Simulation summary

MgCuAs in P6_3mc | PET-OMat-S (machine-learned potential) | arithmetic mean of the Voigt and Reuss shear moduli: 21.65 GPa | Young's modulus (Voigt–Reuss–Hill average): 59.84 GPa | elastic stiffness c11: 121.8 GPa | elastic stiffness c12: 103.3 GPa | elastic stiffness c13: 46.63 GPa | elastic stiffness c33: 130.1 GPa
Ir3Rh5Sn4 in Pm | PET-MAD-S 1.6 (machine-learned potential) | arithmetic mean of the Voigt and Reuss shear moduli: 54.97 GPa | Young's modulus (Voigt–Reuss–Hill average): 150.2 GPa | maximum zone-centre phonon frequency ω_max of the modelled cell: 222.6 cm-1 | mixing enthalpy with respect to Pnma Rh2Sn and Pnma Ir2Sn: -2.110 meV/atom | polycrystalline Poisson's ratio ν (Hill average): 0.366 | speed of sound (longitudinal, polycrystalline): 4.358 km s⁻¹
AgInS2O8 in C2/m | PBEsol | arithmetic mean of the Voigt and Reuss shear moduli: 19.74 GPa | Young's modulus (Voigt–Reuss–Hill average): 50.32 GPa | maximum zone-centre phonon frequency ω_max of the modelled cell: 1235 cm-1 | polycrystalline Poisson's ratio ν (Hill average): 0.275 | speed of sound (longitudinal, polycrystalline): 3.897 km s⁻¹ | aggregate shear-wave velocity VS: 2.172 km s⁻¹
Pd2NiTe6 in P-31m | PET-OMat-S (machine-learned potential) | arithmetic mean of the Voigt and Reuss shear moduli: 22.22 GPa | Young's modulus (Voigt–Reuss–Hill average): 58.66 GPa | elastic stiffness c11: 107.8 GPa | elastic stiffness c12: 44.80 GPa | elastic stiffness c13: 36.09 GPa | elastic stiffness c33: 61.82 GPa
Ba2SiS4 in P21/m | MACE-MPA-0 (machine-learned potential) | arithmetic mean of the Voigt and Reuss shear moduli: 14.78 GPa | Young's modulus (Voigt–Reuss–Hill average): 38.15 GPa | maximum zone-centre phonon frequency ω_max of the modelled cell: 507.6 cm-1 | polycrystalline Poisson's ratio ν (Hill average): 0.290 | speed of sound (longitudinal, polycrystalline): 3.711 km s⁻¹ | aggregate shear-wave velocity VS: 2.017 km s⁻¹
Ta12Ir3Rh in Fm-3 | PET-OMat-S (machine-learned potential) | arithmetic mean of the Voigt and Reuss shear moduli: 98.89 GPa | Young's modulus (Voigt–Reuss–Hill average): 258.5 GPa | maximum zone-centre phonon frequency ω_max of the modelled cell: 254.7 cm-1 | mixing enthalpy with respect to Pm-3n Ta3Ir and Pm-3n Ta3Rh: -0.120 meV/atom | polycrystalline Poisson's ratio ν (Hill average): 0.307 | speed of sound (longitudinal, polycrystalline): 4.549 km s⁻¹
LaTaN2O in P2_1/m | MACE-MPA-0 (machine-learned potential) | arithmetic mean of the Voigt and Reuss shear moduli: 34.00 GPa | Young's modulus (Voigt–Reuss–Hill average): 92.87 GPa | polycrystalline Poisson's ratio ν (Hill average): 0.365 | speed of sound (longitudinal, polycrystalline): 4.863 km s⁻¹ | aggregate shear-wave velocity VS: 2.239 km s⁻¹ | Debye temperature from elastic wave velocities: 287.6 K
YInSe3 in R3c | PET-MAD-S 1.6+D3(BJ) (machine-learned potential) | arithmetic mean of the Voigt and Reuss shear moduli: 16.60 GPa | Young's modulus (Voigt–Reuss–Hill average): 45.83 GPa | elastic stiffness c11: 95.71 GPa | elastic stiffness c12: 61.70 GPa | elastic stiffness c13: 47.11 GPa | elastic stiffness c33: 79.21 GPa
YRhCd4 in F-43m | PET-OMat-S (machine-learned potential) | arithmetic mean of the Voigt and Reuss shear moduli: 37.54 GPa | Young's modulus (Voigt–Reuss–Hill average): 97.77 GPa | elastic stiffness c11: 126.9 GPa | elastic stiffness c12: 60.19 GPa | elastic stiffness c44: 40.61 GPa | maximum zone-centre phonon frequency ω_max of the modelled cell: 250.8 cm-1
LaRhAsF in P4/nmm | PET-MAD-S 1.6 (machine-learned potential) | arithmetic mean of the Voigt and Reuss shear moduli: 42.59 GPa | Young's modulus (Voigt–Reuss–Hill average): 112.1 GPa | elastic stiffness c11: 167.9 GPa | elastic stiffness c12: 60.15 GPa | elastic stiffness c13: 87.45 GPa | elastic stiffness c33: 114.5 GPa
GaAl3As2SbP in Pm | PBEsol | arithmetic mean of the Voigt and Reuss shear moduli: 38.40 GPa | Young's modulus (Voigt–Reuss–Hill average): 97.16 GPa | maximum zone-centre phonon frequency ω_max of the modelled cell: 405.9 cm-1 | mixing enthalpy with respect to Pm GaAl3As2Sb2 and Pm GaAl3As2P2: 25.57 meV/atom | polycrystalline Poisson's ratio ν (Hill average): 0.265 | Vickers hardness HV from an empirical formula: 5.798 GPa
Ta5Nb4Pd in P4/mmm | SevenNet-0 (machine-learned potential) | arithmetic mean of the Voigt and Reuss shear moduli: 17.52 GPa | Young's modulus (Voigt–Reuss–Hill average): 51.03 GPa | elastic stiffness c11: 228.3 GPa | elastic stiffness c12: 185.1 GPa | elastic stiffness c13: 176.3 GPa | elastic stiffness c33: 218.7 GPa
Ta2TiCr3P3 in Amm2 | PET-OMat-S (machine-learned potential) | arithmetic mean of the Voigt and Reuss shear moduli: 132.9 GPa | Young's modulus (Voigt–Reuss–Hill average): 335.1 GPa | maximum zone-centre phonon frequency ω_max of the modelled cell: 435.9 cm-1 | mixing enthalpy with respect to P-62m TaCrP and P-62m TiCrP: -12.93 meV/atom | polycrystalline Poisson's ratio ν (Hill average): 0.261 | speed of sound (longitudinal, polycrystalline): 6.650 km s⁻¹
SnGe4SiN8 in F-43m | PBEsol | arithmetic mean of the Voigt and Reuss shear moduli: 142.6 GPa | Young's modulus (Voigt–Reuss–Hill average): 354.9 GPa | elastic stiffness c11: 349.2 GPa | elastic stiffness c12: 172.9 GPa
ordered Ag2Al0.5Ga0.5 in P321 | PET-OMat-S (machine-learned potential) | arithmetic mean of the Voigt and Reuss shear moduli: 31.04 GPa | Young's modulus (Voigt–Reuss–Hill average): 83.13 GPa | maximum zone-centre phonon frequency ω_max of the modelled cell: 234.5 cm-1 | mixing enthalpy with respect to P-62m Ag2Al and P-62m Ag2Ga: 0.379 meV/atom | polycrystalline Poisson's ratio ν (Hill average): 0.339 | speed of sound (longitudinal, polycrystalline): 3.861 km s⁻¹
Ti5Rh4Pd in P4/mmm | PET-MAD-S 1.6 (machine-learned potential) | arithmetic mean of the Voigt and Reuss shear moduli: 37.35 GPa | Young's modulus (Voigt–Reuss–Hill average): 103.9 GPa | elastic stiffness c11: 198.1 GPa | elastic stiffness c12: 126.2 GPa | elastic stiffness c13: 143.9 GPa | elastic stiffness c33: 216.2 GPa
Co3Pt2Cu7 in P2/m | EAM (force field) | arithmetic mean of the Voigt and Reuss shear moduli: 57.18 GPa | Young's modulus (Voigt–Reuss–Hill average): 153.3 GPa | maximum zone-centre phonon frequency ω_max of the modelled cell: 289.6 cm-1 | mixing enthalpy with respect to Cmmm Co5Cu7 and Cmmm Pt5Cu7: -22.74 meV/atom | polycrystalline Poisson's ratio ν (Hill average): 0.341 | speed of sound (longitudinal, polycrystalline): 4.438 km s⁻¹
Ba2Al in P-62m | MACE-MPA-0 (machine-learned potential) | arithmetic mean of the Voigt and Reuss shear moduli: 4.47 GPa | Young's modulus (Voigt–Reuss–Hill average): 12.37 GPa | elastic stiffness c11: 19.11 GPa | elastic stiffness c12: 16.52 GPa | elastic stiffness c13: 15.88 GPa | elastic stiffness c33: 25.57 GPa
Ba3Hf3AsP5 in Cm | PET-OMat-S (machine-learned potential) | arithmetic mean of the Voigt and Reuss shear moduli: 43.85 GPa | Young's modulus (Voigt–Reuss–Hill average): 109.2 GPa | maximum zone-centre phonon frequency ω_max of the modelled cell: 304.7 cm-1 | mixing enthalpy with respect to R-3m BaHfAs2 and R-3m BaHfP2: 1.244 meV/atom | polycrystalline Poisson's ratio ν (Hill average): 0.244 | speed of sound (longitudinal, polycrystalline): 4.470 km s⁻¹
HfV8Mo2W in P3m1 | PET-OMat-S (machine-learned potential) | arithmetic mean of the Voigt and Reuss shear moduli: 63.15 GPa | Young's modulus (Voigt–Reuss–Hill average): 170.4 GPa | elastic stiffness c11: 281.9 GPa | elastic stiffness c12: 141.4 GPa | elastic stiffness c13: 147.3 GPa | elastic stiffness c33: 262.5 GPa
K2Sn3Te5 in C2/m | PBEsol | arithmetic mean of the Voigt and Reuss shear moduli: 8.87 GPa | Young's modulus (Voigt–Reuss–Hill average): 23.11 GPa | polycrystalline Poisson's ratio ν (Hill average): 0.303 | speed of sound (longitudinal, polycrystalline): 2.510 km s⁻¹ | aggregate shear-wave velocity VS: 1.334 km s⁻¹ | Debye temperature from elastic wave velocities: 134.8 K
MoRuIrO6 in P3m1 | SevenNet-l3i5 (machine-learned potential) | arithmetic mean of the Voigt and Reuss shear moduli: 79.36 GPa | Young's modulus (Voigt–Reuss–Hill average): 218.8 GPa | elastic stiffness c11: 404.4 GPa | elastic stiffness c12: 234.6 GPa | elastic stiffness c13: 271.6 GPa | elastic stiffness c33: 344.3 GPa
Ge7Si6C3 in R3m | PET-OMAD-S (machine-learned potential) | arithmetic mean of the Voigt and Reuss shear moduli: 50.99 GPa | Young's modulus (Voigt–Reuss–Hill average): 130.2 GPa | elastic stiffness c11: 157.4 GPa | elastic stiffness c12: 54.59 GPa | elastic stiffness c13: 60.02 GPa | elastic stiffness c33: 221.4 GPa
CuZnBi in F-43m | PET-MAD-S 1.6 (machine-learned potential) | arithmetic mean of the Voigt and Reuss shear moduli: 23.33 GPa | Young's modulus (Voigt–Reuss–Hill average): 63.44 GPa | elastic stiffness c11: 104.5 GPa | elastic stiffness c12: 60.91 GPa | elastic stiffness c44: 24.41 GPa | polycrystalline Poisson's ratio ν (Hill average): 0.360
BaSrSnTiO6 in F-43m | MACE-MPA-0 (machine-learned potential) | arithmetic mean of the Voigt and Reuss shear moduli: 93.84 GPa | Young's modulus (Voigt–Reuss–Hill average): 233.0 GPa | maximum zone-centre phonon frequency ω_max of the modelled cell: 742.2 cm-1 | polycrystalline Poisson's ratio ν (Hill average): 0.242 | speed of sound (longitudinal, polycrystalline): 6.748 km s⁻¹ | aggregate shear-wave velocity VS: 3.938 km s⁻¹
Ta6CrGa in Pm-3 | MACE-MPA-0 (machine-learned potential) | arithmetic mean of the Voigt and Reuss shear moduli: 64.98 GPa | Young's modulus (Voigt–Reuss–Hill average): 168.9 GPa | elastic stiffness c11: 244.1 GPa | elastic stiffness c12: 88.61 GPa | elastic stiffness c44: 57.63 GPa | maximum zone-centre phonon frequency ω_max of the modelled cell: 124.8 cm-1
hexagonal LaCl3 | r²SCAN | arithmetic mean of the Voigt and Reuss shear moduli: 18.56 GPa | Young's modulus (Voigt–Reuss–Hill average): 47.44 GPa | elastic stiffness c11: 49.19 GPa | elastic stiffness c12: 19.38 GPa | elastic stiffness c13: 31.05 GPa | elastic stiffness c33: 72.40 GPa
Y3IrAu2In3 in P-62m | SevenNet-0 (machine-learned potential) | arithmetic mean of the Voigt and Reuss shear moduli: 7.60 GPa | Young's modulus (Voigt–Reuss–Hill average): 22.13 GPa | elastic stiffness c11: 97.61 GPa | elastic stiffness c12: 75.06 GPa | elastic stiffness c13: 84.19 GPa | elastic stiffness c33: 84.36 GPa
Mn2FeSn in F-43m | PET-OMat-S (machine-learned potential) | arithmetic mean of the Voigt and Reuss shear moduli: 54.01 GPa | Young's modulus (Voigt–Reuss–Hill average): 140.0 GPa | elastic stiffness c11: 147.9 GPa | elastic stiffness c12: 97.56 GPa | elastic stiffness c44: 89.52 GPa | polycrystalline Poisson's ratio ν (Hill average): 0.296
SrRu2O6 in P6_3/mcm | MACE-MPA-0 (machine-learned potential) | arithmetic mean of the Voigt and Reuss shear moduli: 27.06 GPa | Young's modulus (Voigt–Reuss–Hill average): 72.85 GPa | elastic stiffness c11: 152.9 GPa | elastic stiffness c12: 97.01 GPa | elastic stiffness c13: 38.47 GPa | elastic stiffness c33: 99.31 GPa
IrSn2Pb2 in Pnc2 | PET-MAD-S 1.6 (machine-learned potential) | arithmetic mean of the Voigt and Reuss shear moduli: 24.35 GPa | Young's modulus (Voigt–Reuss–Hill average): 62.59 GPa | maximum zone-centre phonon frequency ω_max of the modelled cell: 147.8 cm-1 | mixing enthalpy with respect to P4/nbm IrSn4 and P4/nbm IrPb4: 20.04 meV/atom | polycrystalline Poisson's ratio ν (Hill average): 0.285 | speed of sound (longitudinal, polycrystalline): 2.706 km s⁻¹
HfTi5N5 in C2/m | SevenNet-l3i5 (machine-learned potential) | arithmetic mean of the Voigt and Reuss shear moduli: 120.4 GPa | Young's modulus (Voigt–Reuss–Hill average): 308.8 GPa | polycrystalline Poisson's ratio ν (Hill average): 0.282